Computed values

r2SCAN+U run on trigonal UBaTlBr6 [P-31c] finished: conduction-band effective mass = 2.80 mₑ
DFT-r2SCAN run on rhombohedral Al2ZnPd4Y [R-3m] finished: nearest-neighbour Pd–Zn distance = 2.49 Å, nearest-neighbour Pd–Al distance = 2.55 Å, nearest-neighbour Y–Pd distance = 3.01 Å
r2SCAN+rVV10 run on MgCdZn2Te4 [I-42m] finished: elastic constant C11 = 59.3 GPa, elastic constant C12 = 38.0 GPa, elastic constant C13 = 38.4 GPa, elastic constant C33 = 63.5 GPa, elastic constant C44 = 23.5 GPa, elastic constant C66 = 25.5 GPa
DFT-r2SCAN run on Na2LiAs [P63/mmc] finished: ab-plane hole mass = 0.75 mₑ, hole eff. mass (c direction) = 19 mₑ
r2SCAN+rVV10 run on monoclinic UCu2Cs2S4 [C2/m] finished: net magnetic moment μ = 0.00 μB per atom
DFT-r2SCAN run on Eu5Pd2 [C2/c] finished: occupation n_5d per Eu atom = 1.4, europium 5d band centre (filled states only, Fermi level at zero) = -1.56 eV, occupation n_4f per Eu atom = 6.9, europium 4f band centre (filled states only, Fermi level at zero) = -0.45 eV, occupation n_4d per Pd atom = 9.3, palladium 4d band centre (filled states only, Fermi level at zero) = -3.13 eV
DFT-r2SCAN run on tetragonal RhTiHf2 [P4/mmm] finished: Bader volume averaged over Hf sites = 17.1 Å3, Bader volume averaged over Ti sites = 13.9 Å3, Bader volume averaged over Rh sites = 25.1 Å3
DFT-r2SCAN run on monoclinic PuLi2GeSe4 [P2/m] finished: largest on-site spin moment (sphere-integrated) = 4.33 μB
DFT-r2SCAN run on Y4CuAg2Al [R-3m] finished: average partial charge on yttrium by Bader partitioning = 1.53 e, average partial charge on copper by Bader partitioning = -1.64 e, average partial charge on silver by Bader partitioning = -1.57 e, average partial charge on aluminum by Bader partitioning = -1.35 e
DFT-r2SCAN run on AgInGa6 [Pmm2] finished: g(E_F) = 0.30 per eV per atom
DFT-r2SCAN run on Sr2MgPt4Ge3 [P-4m2] finished: interband contribution to ε_2 at 0.5 eV = 77, interband contribution to ε_2 at 0.75 eV = 45, interband contribution to ε_2 at 1 eV = 27, interband contribution to ε_2 at 1.25 eV = 18, interband contribution to ε_2 at 1.5 eV = 16, interband contribution to ε_2 at 2 eV = 10
DFT-r2SCAN run on monoclinic Fe3Sr8N8 [C2/m] finished: formation energy from the elements = -0.78 eV/atom